DFT results

ScMgZr [P4mm, no. 99] | linear response in PBEsol | λ 0.49
SrPtAs [I41md] | linear response in PBEsol | λ 0.45
Ti3SiC2 [P6_3/mmc, no. 194] | linear response in PBEsol | λ 0.29
CaRhSi2 [Cmcm, no. 63] | linear response in PBEsol | λ 0.79
RhBe4Ge [F-43m] | linear response in PBEsol | λ 0.34
Au2BeGaPb [P4/nmm, no. 129] | linear response in PBEsol | λ 1.40
Li3Ga2 [R-3m, no. 166] | linear response in PBEsol | λ 0.34
Li2PdH3 [Immm] | linear response in r2SCAN | λ 0.80